Calculated properties

With r²SCAN+U, we obtain for Ac₃Be₂CrO₈ (P3̄m1) a computed least direct gap of 3.79 eV and a computed band gap with spin-orbit coupling of 3.75 eV. Calculations on K4CdCl6 (R-3c) with HSE06 yield a computed least direct gap of 5.66 eV and a computed band gap with spin-orbit coupling of 5.52 eV. With r²SCAN+rVV10, we obtain for Tl2Pb2USe6 (C2/m) a computed least direct gap of 0.95 eV and a computed band gap with spin-orbit coupling of 0.76 eV. Calculations on NaV₃O₆(SO₄)₂ (R32) with HSE06 yield a computed least direct gap of 3.59 eV and a computed band gap with spin-orbit coupling of 3.47 eV. Calculations on CoSbSe (Pmn21) with HSE06 yield a computed least direct gap of 0.73 eV, a computed band gap with spin-orbit coupling of 0.21 eV and a computed least direct gap with spin-orbit coupling of 0.76 eV. Calculations on TlCu₂RuCl₈ (P1̄) with HSE06 yield a computed least direct gap of 0.74 eV. Calculations on thortveitite-type In₂Si₂O₇ with HSE06 yield a computed least direct gap of 4.79 eV and a computed band gap with spin-orbit coupling of 4.72 eV. Calculations on BaPu2Se4 (Cmcm) with HSE06 yield a computed least direct gap of 1.75 eV. With HSE06, we obtain for MnBr2F8 (P-1) a computed least direct gap of 2.74 eV. Calculations on Ba₂BN₂Cl (I4₁32) with HSE06 yield a computed least direct gap of 3.92 eV and a computed band gap with spin-orbit coupling of 3.90 eV. Calculations on Na₂CaUCl₈ (P2/m) with HSE06 yield a computed least direct gap of 3.26 eV. With HSE06, we obtain for PdRuF₆ (R3̄) a computed least direct gap of 2.36 eV.